Crystal, Space group, Case, Method, Remark, Energy per atom relative to the bulk crystal at 0 K (excess atoms referenced to Al metal) [eV atom⁻¹], "Nominal-area surface energy γ (0 K, excess atoms at the chemical potential of bulk Al metal) [J m⁻²]"
Al3Zr, #139, "isolated 0.83 nm thick (101) slab, D023 structure, 17 atomic layers, both faces Al-terminated and cut 0.49 Å above the next Al layer", RPBE on rescaled r²SCAN geometries, not checked against measurements, 0.438, 1.65